SrAg2GeTe4 (I222), (001) surface by r2SCAN => work function Φ 4.63 eV